amorphous indium gallium zinc oxide (In:Ga:Zn = 3:1:2 in atomic ratio) with interstitial oxygen, site that forms a peroxide in charge state 0, with one O bonded to Ga at 1.92 Å and Zn at 1.98 Å and the other to Ga at 2.02 and 2.09 Å by r2SCAN (remark: a learned potential made the glass; not checked against measurements, and a related check on crystals missed; a single hole may be bound too weakly; one site in one model) => transition level below conduction band (0/-1) 0.11 eV, transition level below conduction band (-1/-2) 0.80 eV, transition level above valence band (0/-1) 0.96 eV, transition level above valence band (-1/-2) 0.28 eV
gaseous W(NMe2), name: (dimethylamido)tungsten by ωB97M-V//ωB97X-D3(BJ) (remark: not checked against measurements) => vertical ionization energy 6.58 eV, adiabatic ionization energy 6.56 eV, vertical electron affinity 0.20 eV, adiabatic electron affinity 0.42 eV, anion vertical detachment energy 0.62 eV
clean (100) surface of TiN, reaction [C4H9S]* + Mo(PhEt)2 → [C4H9S]Mo(PhEt)* + PhEt (Mo(PhEt)2 = bis(ethylbenzene)molybdenum) at a full inhibitor layer of butanethiol (bound by BuSH → C4H9S* + ½ H2; 5.6 per nm²), at a gas pressure of 10 Pa, in a 1.78 nm² simulation cell by transition-state theory on optB88-vdW//r²SCAN+rVV10 (remark: not checked against measurements; from a constrained structure, not a true saddle; its electronic state is in doubt; the reference layer relaxed to a lower form; with estimated vibrations) => log10 of the rate constant of the reaction from the adsorbed state in s⁻¹ (250 °C) -46.7
amorphous InGaZnO4 with a surface OH density of 6.9 nm⁻², surface O atom (bonded to H and Ga, and to Ga of the adsorbate; donating an H bond to O; 0.2 Å below the adsorbate-free surface's top heavy atom) beside intact adsorbed GaEt3, coverage 0.86 × 10¹⁴ cm⁻² by r²SCAN+rVV10 (remark: one small patch, and a learned potential made the glass; the surface is metastable, as it has a lower form) => bond length O-H 0.98 Å, bond length O-Ga 1.82 Å, bond length O-Ga (to the adsorbate) 2.07 Å, hydrogen-bond length from H to its acceptor (donated to O) 1.85 Å
hydroxylated h-La2O3(0001) with 10.0 OH nm⁻², surface O atom (bonded to H and 3 La, and to Hf of the adsorbate; donating an H bond to N; 0.1 Å below the adsorbate-free surface's top heavy atom) beside the adsorbed product of the step O-H* + Hf(NMe2)4 → O-Hf(NMe2)3* + HNMe2, coverage 0.83 × 10¹⁴ cm⁻² by r²SCAN on r²SCAN+rVV10 geometries (remark: one of several forms of this termination; the surface is metastable, as it has a lower form; the product may have lower forms; a little less sure, as it converged slowly) => Bader charge of O (with the core hole, counting its charge) -0.87 e
I atom transfer from adsorbed WO2I2 to the Si-terminated (112) surface of tetragonal WSi2, leaving WO2I* by RPBE//rev-vdW-DF2 (remark: the saddle is mainly another motion than the bond's breaking) => energy of the transition state relative to the gas-phase reactant -1.21 eV
(110) RuAl with 4.0 F nm⁻² on its terrace, etch step *AlF2 + *F → AlF3(g) (the Al is an adatom, and takes F from the terrace), 1.00 nm² surface cell by transition-state theory on RPBE//r²SCAN+rVV10 (remark: not checked against measurements; its electronic state is in doubt; r2SCAN+rVV10's magnetism here may be an artefact; the products lie above the transition state) => log10 of the rate constant of crossing the barrier in s⁻¹ (25 °C) 7.8, log10 of the rate constant of crossing the barrier in s⁻¹ (250 °C) 10.1, log10 of the rate constant of crossing the barrier in s⁻¹ (600 °C) 11.2
transition-state structure for H diffusing into the Ru(0001) slab, the most weakly bound atom of an adsorbed layer of 10.5 H atoms/nm² (6 per cell), with the others left on the surface, between its most stable site up to 2.15 Å deep and that 2.15 to 4.3 Å deep by rev-vdW-DF2 => largest displacement of a host atom (in the cell, from all its H atoms together) 0.11 Å, strain energy of the host lattice (in the cell, from all its H atoms together) 0.45 eV